Simulation summary

With r2SCAN, we obtain for AlIn6Mg12 (R-3) an In 5s partial density of states at the Fermi level per eV per In atom of 0.11, an In 5p partial density of states at the Fermi level per eV per In atom of 0.48 and an Al 3p partial density of states at the Fermi level per eV per Al atom of 0.38.
Calculations on AuAg4Li4 (I4/mmm) with r2SCAN yield an Ag 4d partial density of states at the Fermi level per eV per Ag atom of 0.024 and an Au 5d partial density of states at the Fermi level per eV per Au atom of 0.042.
With r2SCAN, we obtain for Pd5Ni2Mo (Pbam) a Mo 4d partial density of states at the Fermi level per eV per Mo atom of 1.55, a Ni 3d partial density of states at the Fermi level per eV per Ni atom of 0.75 and a Pd 4d partial density of states at the Fermi level per eV per Pd atom of 0.46.
With r2SCAN, we obtain for TiVRh (Cmmm) a Ti 3d partial density of states at the Fermi level per eV per Ti atom of 0.43, a V 3d partial density of states at the Fermi level per eV per V atom of 0.57 and a Rh 4d partial density of states at the Fermi level per eV per Rh atom of 0.35.
With r2SCAN, we obtain for IrV6Ge (Pm-3) a V 3d partial density of states at the Fermi level per eV per V atom of 1.06, an Ir 5d partial density of states at the Fermi level per eV per Ir atom of 0.35, a Ge 4s partial density of states at the Fermi level per eV per Ge atom of 0.032 and a Ge 4p partial density of states at the Fermi level per eV per Ge atom of 0.16.
Calculations on Al2Nb3HfC2 (P3m1) with r2SCAN yield a Hf 5d partial density of states at the Fermi level per eV per Hf atom of 0.58, a Nb 4d partial density of states at the Fermi level per eV per Nb atom of 0.61, an Al 3p partial density of states at the Fermi level per eV per Al atom of 0.13 and a C 2p partial density of states at the Fermi level per eV per C atom of 0.071.
With r2SCAN, we obtain for Ta3ZrN6 (P2_1/m) a Zr 4d partial density of states at the Fermi level per eV per Zr atom of 0.15, a Ta 5d partial density of states at the Fermi level per eV per Ta atom of 0.36 and a N 2p partial density of states at the Fermi level per eV per N atom of 0.056.
With r2SCAN, we obtain for Al3Nb2Ti3 (Immm) a Ti 3d partial density of states at the Fermi level per eV per Ti atom of 0.92, a Nb 4d partial density of states at the Fermi level per eV per Nb atom of 0.74 and an Al 3p partial density of states at the Fermi level per eV per Al atom of 0.18.
With r2SCAN, we obtain for La2Cu4GaAl3 (P-4m2) a La 5d partial density of states at the Fermi level per eV per La atom of 1.33, a La 4f partial density of states at the Fermi level per eV per La atom of 0.086, a Cu 3d partial density of states at the Fermi level per eV per Cu atom of 0.15, a Ga 4s partial density of states at the Fermi level per eV per Ga atom of 0.036, a Ga 4p partial density of states at the Fermi level per eV per Ga atom of 0.50 and an Al 3p partial density of states at the Fermi level per eV per Al atom of 0.70.
Calculations on Al4ScLa (R-3m) with r2SCAN yield a La 5d partial density of states at the Fermi level per eV per La atom of 0.89, a La 4f partial density of states at the Fermi level per eV per La atom of 0.089, a Sc 3d partial density of states at the Fermi level per eV per Sc atom of 1.22 and an Al 3p partial density of states at the Fermi level per eV per Al atom of 0.35.
Calculations on Rh2MnV (P4/mmm) with r2SCAN yield a V 3d partial density of states at the Fermi level per eV per V atom of 1.27, a Mn 3d partial density of states at the Fermi level per eV per Mn atom of 0.84 and a Rh 4d partial density of states at the Fermi level per eV per Rh atom of 0.89.
Calculations on HfNi15Zn4 (P4/mmm) with r2SCAN yield a Hf 5d partial density of states at the Fermi level per eV per Hf atom of 0.25, a Ni 3d partial density of states at the Fermi level per eV per Ni atom of 0.64 and a Zn 3d partial density of states at the Fermi level per eV per Zn atom of 0.020.
Calculations on HfRh2Pt8 (C2/m) with r2SCAN yield a Hf 5d partial density of states at the Fermi level per eV per Hf atom of 0.20, a Rh 4d partial density of states at the Fermi level per eV per Rh atom of 1.71 and a Pt 5d partial density of states at the Fermi level per eV per Pt atom of 0.89.
Calculations on Al2Pd4YLa (P-6m2) with r2SCAN yield a La 5d partial density of states at the Fermi level per eV per La atom of 0.68, a La 4f partial density of states at the Fermi level per eV per La atom of 0.073, an Y 4d partial density of states at the Fermi level per eV per Y atom of 0.49, a Pd 4d partial density of states at the Fermi level per eV per Pd atom of 0.14 and an Al 3p partial density of states at the Fermi level per eV per Al atom of 0.62.
Calculations on Cu5Si2S7 (C2) with r2SCAN yield a Cu 3d partial density of states at the Fermi level per eV per Cu atom of 0.71, a Si 3p partial density of states at the Fermi level per eV per Si atom of 0.049 and a S 3p partial density of states at the Fermi level per eV per S atom of 0.49.
Calculations on Ga3IrRhNiTi3 (P-6) with r2SCAN yield a Ti 3d partial density of states at the Fermi level per eV per Ti atom of 0.30, a Ni 3d partial density of states at the Fermi level per eV per Ni atom of 0.24, a Rh 4d partial density of states at the Fermi level per eV per Rh atom of 0.077, an Ir 5d partial density of states at the Fermi level per eV per Ir atom of 0.065, a Ga 4s partial density of states at the Fermi level per eV per Ga atom of 0.007 and a Ga 4p partial density of states at the Fermi level per eV per Ga atom of 0.11.
With r2SCAN, we obtain for Cu2Mg2Ge (C2/c) a Cu 3d partial density of states at the Fermi level per eV per Cu atom of 0.064, a Ge 4s partial density of states at the Fermi level per eV per Ge atom of 0.042 and a Ge 4p partial density of states at the Fermi level per eV per Ge atom of 0.38.
Calculations on Cu5Pd6Te (Immm) with r2SCAN yield a Pd 4d partial density of states at the Fermi level per eV per Pd atom of 0.25, a Cu 3d partial density of states at the Fermi level per eV per Cu atom of 0.14, a Te 5s partial density of states at the Fermi level per eV per Te atom of 0.069 and a Te 5p partial density of states at the Fermi level per eV per Te atom of 0.55.
With r2SCAN, we obtain for Zn2Cu2Ir (C2/c) an Ir 5d partial density of states at the Fermi level per eV per Ir atom of 0.59, a Cu 3d partial density of states at the Fermi level per eV per Cu atom of 0.14 and a Zn 3d partial density of states at the Fermi level per eV per Zn atom of 0.011.
Calculations on GaCoGe (F-43m) with r2SCAN yield a Co 3d partial density of states at the Fermi level per eV per Co atom of 1.03, a Ga 4s partial density of states at the Fermi level per eV per Ga atom of 0.037, a Ga 4p partial density of states at the Fermi level per eV per Ga atom of 0.29, a Ge 4s partial density of states at the Fermi level per eV per Ge atom of 0.035 and a Ge 4p partial density of states at the Fermi level per eV per Ge atom of 0.36.
With r2SCAN, we obtain for ZnIr2Ru (P4/mmm) a Ru 4d partial density of states at the Fermi level per eV per Ru atom of 1.03, an Ir 5d partial density of states at the Fermi level per eV per Ir atom of 0.60 and a Zn 3d partial density of states at the Fermi level per eV per Zn atom of 0.019.
Calculations on Mn3CoN4 (I-42m) with r2SCAN yield a Co 3d partial density of states at the Fermi level per eV per Co atom of 0.75, a Mn 3d partial density of states at the Fermi level per eV per Mn atom of 0.43 and a N 2p partial density of states at the Fermi level per eV per N atom of 0.29.
Calculations on AlIn2Pt2PdHf3 (Amm2) with r2SCAN yield a Hf 5d partial density of states at the Fermi level per eV per Hf atom of 0.36, a Pd 4d partial density of states at the Fermi level per eV per Pd atom of 0.070, a Pt 5d partial density of states at the Fermi level per eV per Pt atom of 0.13, an In 5s partial density of states at the Fermi level per eV per In atom of 0.018, an In 5p partial density of states at the Fermi level per eV per In atom of 0.11 and an Al 3p partial density of states at the Fermi level per eV per Al atom of 0.097.
With r2SCAN, we obtain for Au5Cu (P-62m) a Cu 3d partial density of states at the Fermi level per eV per Cu atom of 0.11 and an Au 5d partial density of states at the Fermi level per eV per Au atom of 0.085.
With r2SCAN+rVV10, we obtain for La4IrPtSe2 (P2/m) a La 5d partial density of states at the Fermi level per eV per La atom of 0.86, a La 4f partial density of states at the Fermi level per eV per La atom of 0.097, an Ir 5d partial density of states at the Fermi level per eV per Ir atom of 0.13, a Pt 5d partial density of states at the Fermi level per eV per Pt atom of 0.074 and a Se 4p partial density of states at the Fermi level per eV per Se atom of 0.20.
Calculations on Al5CuV6 (Immm) with r2SCAN yield a V 3d partial density of states at the Fermi level per eV per V atom of 0.39, a Cu 3d partial density of states at the Fermi level per eV per Cu atom of 0.053 and an Al 3p partial density of states at the Fermi level per eV per Al atom of 0.085.
With r2SCAN, we obtain for Au2SrSi2 (I4/mmm) a Sr 4d partial density of states at the Fermi level per eV per Sr atom of 0.40, an Au 5d partial density of states at the Fermi level per eV per Au atom of 0.12 and a Si 3p partial density of states at the Fermi level per eV per Si atom of 0.42.
With r2SCAN, we obtain for ZnCuZrHf (F-43m) a Hf 5d partial density of states at the Fermi level per eV per Hf atom of 1.23, a Zr 4d partial density of states at the Fermi level per eV per Zr atom of 1.08, a Cu 3d partial density of states at the Fermi level per eV per Cu atom of 0.19 and a Zn 3d partial density of states at the Fermi level per eV per Zn atom of 0.018.
With r2SCAN+rVV10, we obtain for WTe2I (Pmmn) a W 5d partial density of states at the Fermi level per eV per W atom of 0.30, a Te 5s partial density of states at the Fermi level per eV per Te atom of 0.003, a Te 5p partial density of states at the Fermi level per eV per Te atom of 0.23 and an I 5p partial density of states at the Fermi level per eV per I atom of 0.61.
Calculations on Bi4AuRh (P4/mmm) with r2SCAN+rVV10 yield a Rh 4d partial density of states at the Fermi level per eV per Rh atom of 0.41, an Au 5d partial density of states at the Fermi level per eV per Au atom of 0.066, a Bi 6s partial density of states at the Fermi level per eV per Bi atom of 0.040 and a Bi 6p partial density of states at the Fermi level per eV per Bi atom of 0.30.
Calculations on Zn8RuSc3 (P3m1) with r2SCAN yield a Sc 3d partial density of states at the Fermi level per eV per Sc atom of 0.99, a Ru 4d partial density of states at the Fermi level per eV per Ru atom of 1.18 and a Zn 3d partial density of states at the Fermi level per eV per Zn atom of 0.014.
Calculations on ScMnCo4 (F-43m) with r2SCAN yield a Sc 3d partial density of states at the Fermi level per eV per Sc atom of 0.40, a Mn 3d partial density of states at the Fermi level per eV per Mn atom of 0.30 and a Co 3d partial density of states at the Fermi level per eV per Co atom of 1.26.